Pt₅InAs [P4/mmm] was studied in PBE, where its average volume per atom equals 17 Å³ per atom.

TmAgGe [P-62m] ((0001) biaxial strain, ε = -1.5%) was studied in MACE-MPA-0 (machine-learned potential), where its strain energy equals 4.145 meV per atom and its average in-plane stress (σ_xx + σ_yy)/2 (tensile > 0) equals -2.248 GPa.

Sb₂V₂P₃Cl₃ [Pmm2] (at 1 GPa) was studied in AM05, where its D(E) averaged from about 0.2 eV below to about 0.2 eV above E_F equals 0.724 states/eV per atom, its DOS spin polarization near E_F equals 36.34 % and its highest spin magnetic moment among all atomic sites equals 1.734 Bohr magnetons.

Within LDA, titanium nitride (remark: without LO-TO splitting) is found to have a highest-frequency Γ mode without LO–TO splitting of 554 cm^-1.

Within PBEsol, bismuth oxyselenide [I4/mmm] (uniaxial strain ε = -1.6% along [001]) is found to have an avg. transverse strain ε_T of 0.331 %.

MnFeCo2Ni4 [Pmm2] (+1% uniaxial strain along [100]) was studied in MEAM (force field), where its average volume per atom equals 11 Å³ per atom.

MgHgH₃F [Amm2] was studied in PBEsol, where its E_form equals -0.6 eV atom⁻¹.

Within PBEsol, TiMo [Cmmm] is found to have a density of states at the Fermi level of 1.200 states/eV per atom and a Fermi-surface average of v_F of 4.430 10⁵ m/s.